Calculated properties

Calculations on gaseous Rh(EtCp)(C2H4) (name: (ethylcyclopentadienyl)(ethylene)rhodium) with ωB97M-V//ωB97X-D3(BJ) yield a ΔE_elec(triplet − singlet) of 0.39 eV.

With ωB97M-V//ωB97X-D3(BJ), we obtain for gaseous Ir(CO)(PF3)⁺ (singlet, cation of: carbonyl(trifluorophosphine)iridium) a ΔE_elec(triplet − singlet) of 0.36 eV.

With r²SCAN-D4//ωB97X-D3(BJ), we obtain for gaseous CuO⁻ (singlet, anion of: copper monoxide) a ΔE_elec(triplet − singlet) of 0.28 eV.

Calculations on gaseous Zr(NH2)2 (name: diamidozirconium) with PBE0-D3(BJ)//ωB97X-D3(BJ) (remark: a ground state's spin is unsure) yield a ΔE_elec(triplet − singlet) of -0.04 eV.

Calculations on gaseous HfClBr (name: bromochlorohafnium) with B2GP-PLYP-D3(BJ)//ωB97X-D3(BJ) yield a ΔE_elec(triplet − singlet) of 0.36 eV.

With r²SCAN-D4//ωB97X-D3(BJ), we obtain for gaseous Sc(NH2) (name: amidoscandium) a ΔE_elec(triplet − singlet) of 0.12 eV.

With B2GP-PLYP-D3(BJ)//ωB97X-D3(BJ), we obtain for gaseous Zr(NH2)3⁻ (singlet, anion of: triamidozirconium) a ΔE_elec(triplet − singlet) of 0.70 eV.

With ωB97M-V//ωB97X-D3(BJ), we obtain for gaseous HfH2Cl⁻ (singlet, anion of: chlorodihydridohafnium) (remark: spin-contaminated) a ΔE_elec(triplet − singlet) of 0.24 eV.